Computed values

ordered W₀.₇₅Mo₀.₂₅Te₂ (Pm) by r2SCAN+rVV10 → density of states within about 0.4 eV of the Fermi level 0.266 states/eV per atom
I, nanosheet by PBEsol+D3(BJ) (remark: doubtful: it relaxed to a cell whose proportions differ from the given one's by over 8%) → density of states within about 0.4 eV of the Fermi level 0.488 states/eV per atom
Nb5N6 (P63/mcm), +3% biaxial strain in the (0001) plane by AM05 → density of states within about 0.4 eV of the Fermi level 0.333 states/eV per atom
InAg₇O₄ (C2/m) by r2SCAN+rVV10 → density of states within about 0.4 eV of the Fermi level 0.072 states/eV per atom
WNb₂ReS₈ (Pmm2), -2% (001) biaxial strain by rev-vdW-DF2 → density of states within about 0.4 eV of the Fermi level 0.281 states/eV per atom, energy relative to the unstrained cell 7.315 meV/atom, mean in-plane stress, positive in tension -3.118 GPa
Sb (R3̄m) by DFT (LDA) (remark: doubtful) → density of states within about 0.4 eV of the Fermi level 0.467 states/eV per atom
As (C2/m) by PBE+D3(BJ) → density of states within about 0.4 eV of the Fermi level 0.372 states/eV per atom, shear modulus (Hill average) 42.21 GPa, Young's modulus (Hill average) 109.0 GPa, Poisson's ratio (Hill average) 0.291; vs experiment: As (R-3m): Young's modulus = 75.8 GPa
Pb₃C₂Ge (P3m1) by DFT-PBEsol → density of states within about 0.4 eV of the Fermi level 0.239 states/eV per atom
Na₉Ga₄ (Cmcm), -4.5% (001) biaxial strain by DFT (LDA) → density of states within about 0.4 eV of the Fermi level 0.445 states/eV per atom
TiZn₂ (P6₃/mmc), -1% [112̄0] uniaxial strain by DFT-PBE → density of states within about 0.4 eV of the Fermi level 0.670 states/eV per atom, spin polarisation near the Fermi level -11.89 %, largest spin moment on one atom 0.894 μB, energy relative to the unstrained cell 0.910 meV/atom, uniaxial stress, positive in tension -1.759 GPa
NbW₃S₄Se₄ (Pm), +1.5% [010] uniaxial strain by r2SCAN+D3(BJ) → density of states within about 0.4 eV of the Fermi level 0.228 states/eV per atom, energy relative to the unstrained cell 2.549 meV/atom, uniaxial stress, positive in tension 2.794 GPa
ordered NiGe₀.₁₂₅Si₀.₈₇₅ (Pm), +3.6% [001] uniaxial strain by DFT (LDA) → density of states within about 0.4 eV of the Fermi level 0.323 states/eV per atom
Fe₆Co₅Ni (Cmmm), +1% (001) biaxial strain by DFT-r2SCAN → density of states within about 0.4 eV of the Fermi level 0.617 states/eV per atom, spin polarisation near the Fermi level -56.56 %, largest spin moment on one atom 3.107 μB, energy relative to the unstrained cell 1.607 meV/atom, mean in-plane stress, positive in tension 2.447 GPa
FeCoB (Cm), +1.6% [010] uniaxial strain by LAK → density of states within about 0.4 eV of the Fermi level 0.471 states/eV per atom, spin polarisation near the Fermi level -51.75 %, largest spin moment on one atom 2.646 μB
MnFe₂Pd₄Co₅ (Pmm2) by DFT-PBEsol → density of states within about 0.4 eV of the Fermi level 1.019 states/eV per atom, spin polarisation near the Fermi level -34.91 %, largest spin moment on one atom 2.991 μB
TiNbVN3 (C2/c) by DFT-PBE → density of states within about 0.4 eV of the Fermi level 0.555 states/eV per atom, energy relative to the Imm2 order 0.450 meV/atom
Au5Ag6Sn3 (P3m1) by DFT-PBEsol → density of states within about 0.4 eV of the Fermi level 0.354 states/eV per atom
ordered Sn₀.₂₅Si₁.₇₅GeC (P3m1), under biaxial strain of +1.6% in the (0001) plane, other dimensions fixed by GFN1-xTB (tight binding) → density of states within about 0.4 eV of the Fermi level 0.071 states/eV per atom, energy relative to the unstrained cell 6.375 meV/atom, mean in-plane stress, positive in tension 3.671 GPa
ordered Sn₀.₅Ge₀.₅Se₂ (P3̄m1) by DFT-r2SCAN → density of states within about 0.4 eV of the Fermi level 0.200 states/eV per atom
Lu₅Sn₃ (P6₃/mcm) by AM05 (remark: doubtful: the average over energy may be far from the value at the Fermi level itself, and can even change the other way) → density of states within about 0.4 eV of the Fermi level 0.567 states/eV per atom
NbSi₅C₆ (P3m1) by DFT-r2SCAN → density of states within about 0.4 eV of the Fermi level 0.156 states/eV per atom
Ge₂As₂Te₅ (P3̄m1), P3̄m1 chemical order, 0% hetero-pairs by rev-vdW-DF2 → density of states within about 0.4 eV of the Fermi level 0.390 states/eV per atom, energy relative to the P-3m1 order with 29% unlike pairs 23.60 meV/atom
Ru3PtNi3Ge4 (P3m1), -2.25% biaxial strain in the (0001) plane by DFT-PBE → density of states within about 0.4 eV of the Fermi level 0.707 states/eV per atom
CoNiGeSi (Pmm2) by DFT-PBE → density of states within about 0.4 eV of the Fermi level 0.432 states/eV per atom, spin polarisation near the Fermi level -29.29 %, largest spin moment on one atom 0.514 μB
Mo₂VReS₈ (Pmm2), under biaxial strain of +3% in the (010) plane, other dimensions fixed by PBE+D3(BJ) → density of states within about 0.4 eV of the Fermi level 0.396 states/eV per atom, energy relative to the unstrained cell 20.23 meV/atom, mean in-plane stress, positive in tension 6.445 GPa
Sr₂Pt₅Zn₅ (Amm2), constrained to the Sr₂Pt₅Cd₅ lattice by DFT-PBEsol → density of states within about 0.4 eV of the Fermi level 0.387 states/eV per atom
NbW₂MoSe₈ (P3m1), -2.4% (0001) biaxial strain by PBE+D3(BJ) (remark: doubtful) → density of states within about 0.4 eV of the Fermi level 0.246 states/eV per atom
Sc₃B₅N₈ (Imm2), constrained to the Al₃B₅N₈ lattice by PBE+D3(BJ) → density of states within about 0.4 eV of the Fermi level 0.097 states/eV per atom
La₅Sn₃ (P6₃/mcm) by LAK → density of states within about 0.4 eV of the Fermi level 0.936 states/eV per atom
MgCo₆Ge₆ (P6/mmm), -1.5% (0001) biaxial strain by DFT-PBEsol → density of states within about 0.4 eV of the Fermi level 0.568 states/eV per atom, energy relative to the unstrained cell 6.946 meV/atom, mean in-plane stress, positive in tension -5.817 GPa
ZnIn₂P₂I₂ (R3m) by DFT-r2SCAN → density of states within about 0.4 eV of the Fermi level 0.313 states/eV per atom
Cd8S2Se3Te3 (Pmm2) by DFT-PBE → density of states within about 0.4 eV of the Fermi level 0.148 states/eV per atom